Calculated properties

- TaN(100) (cubic, clean, distorted), surface Ta atom (bonded to 5 N, and to S of the adsorbate; 0.5 Å below the adsorbate-free surface's top heavy atom) beside reacted SOCl2 (split into OS (on Ta) and 2 × Cl (on Ta)), θ = 0.65 nm⁻²: PBEsol ΔSCF on r2SCAN+rVV10 geometries (remark: its lab check passed, but had no case like this; the thin slab distorts; the surface is metastable, as it has a lower form; the slab is probably too thin, so it may be 0.4 eV off; its calibration, in a metal, may not carry over; other products may be lower) Ta 4f7/2 core-level binding energy relative to E_F (calibrated against one experimental peak) 23.53 eV